Calculated properties

A Zn atom (bonded to 4 O; 3.70 Å from the defect) at an O vacancy (charge +2; the missing O was bonded to 1 In, 1 Ga and 1 Zn; nearest metals Ga at 2.1 Å, In at 2.5 Å, Zn at 2.5 Å, In at 3.3 Å and Ga at 3.4 Å) in low-density amorphous InGaZnO4 (4.75 g/cm³) was studied in DFT (r2SCAN) (remark: not checked against measurements; a learned potential made the glass; without the cell's charged background, about 0.2 eV higher per unit of positive charge; with the core hole its sign may differ), where its Zn 1s XPS binding energy shift (initial-state approximation) referenced to the mean of all Zn sites in the defect-free film equals -0.15 eV and its initial-state chemical shift of the Zn 1s XPS binding energy from the same atom's defect-free value equals 0.20 eV.

Within rev-vdW-DF2//r2SCAN+rVV10, (cyclopentadienyl)tris(dimethylamido)hafnium adsorbed on a full inhibitor layer of trimethoxy(phenyl)silane (bound by SiPh(OMe)3 + H* → SiC8H11O2* + CH4O; 2.1 per nm²), less one molecule per cell, on amorphous SiO2 with 4.1 OH/nm² (slab cell with a surface area of 1.45 nm²) (remark: not checked against measurements; one patch of a glass that a learned potential made; the reference layer relaxed to a lower form; the slab has a lower form) is found to have a non-dissociative adsorption energy (negative if bound) of -1.00 eV.